DFT results

Formula & Space group & System & expt. & Method & Formation enthalpy [eV/atom] \\
\hline
SrCa(O$_{2}$)$_{2}$ & No. 123 & - & - & r2SCAN+rVV10 & -2.1 \\
Li2PtH6 & Fm-3m & - & - & DFT (r2SCAN) & -0.4 \\
Mg3UN4 & I4/mmm & - & - & DFT (r2SCAN) & -1.3 \\
Mn$_{3}$Fe$_{4}$V$_{6}$O$_{24}$ & No. 2 & - & - & r2SCAN+U+rVV10 & -2.1 \\
Ba6Sr2Ni & Fm-3m & - & - & DFT (r2SCAN) & 0.0 \\
Ti$_{2}$ZnAl & No. 123 & - & - & DFT (r2SCAN) & -0.4 \\
Ba2OTe & P4/nmm & - & - & r2SCAN+rVV10 & -2.3 \\
Ti$_{3}$CN$_{2}$ & No. 71 & - & - & revTPSS & -1.6 \\
BaCuTeF & No. 129 & ISPIN = 1 & - & hybrid DFT (HSE06) & -2.1 \\
MgHgTe$_{2}$ & No. 160 & - & - & hybrid DFT (HSE06) & -0.7 \\
MgCoNi & No. 63 & - & - & DFT (r2SCAN) & -0.1 \\
HfZr$_{5}$N$_{3}$ & No. 65 & - & - & DFT (r2SCAN) & -1.4 \\
CdAlSbSe & No. 24 & - & - & DFT (r2SCAN) & -0.5 \\
Li$_{3}$NiFe$_{4}$O$_{8}$ & No. 115 & - & - & r2SCAN+U & -1.8 \\
Ti$_{2}$VC$_{3}$ & No. 71 & - & - & DFT (r2SCAN) & -0.8 \\
Si$_{2}$TeSe & No. 6 & - & - & DFT (PBEsol) & 0.1 \\
Sc$_{5}$Nb$_{2}$C$_{7}$ & No. 65 & - & - & DFT (PBEsol) & -0.5 \\
LaIrCu & No. 74 & - & - & DFT (r2SCAN) & -0.5 \\
V$_{3}$AsN & No. 63 & - & - & DFT (PBEsol) & -0.9 \\
CaAg2S2 & P-3m1 & - & - & r2SCAN+rVV10 & -1.0 \\
NiAlW$_{2}$O$_{8}$ & No. 1 & - & - & r2SCAN+U & -2.3 \\
Ti$_{3}$NbO$_{8}$ & No. 10 & - & - & DFT (r2SCAN) & -3.2 \\
Li$_{2}$ZnGeO$_{4}$ & No. 7 & - & - & DFT (r2SCAN) & -2.0 \\
Gd2W3O12 & C2/c & - & formation enthalpy = -4607 kJ/mol (298 K) & DFT (r2SCAN) & -2.8 \\
Ni5Al6 & P-3m1 & - & - & DFT (r2SCAN) & -0.6 \\
MnCo$_{3}$Ge$_{2}$ & No. 164 & - & - & DFT (r2SCAN) & -0.2 \\
RuZn$_{3}$ & No. 139 & ISPIN = 1 & - & DFT (r2SCAN) & -0.2 \\
SrGa$_{2}$B$_{2}$O$_{7}$ & No. 63 & - & - & DFT (r2SCAN) & -2.6 \\
Zr$_{2}$N$_{2}$Po & No. 194 & - & - & DFT (r2SCAN) & -1.5 \\
orthorhombic LaYO$_{3}$ & No. 62 & - & - & r2SCAN+rVV10 & -3.8 \\
Ag$_{2}$CdGeTe$_{2}$Se$_{2}$ & No. 5 & - & - & r2SCAN+rVV10 & -0.2 \\
Nb$_{3}$Al$_{2}$N & No. 213 & - & - & DFT (r2SCAN) & -0.8 \\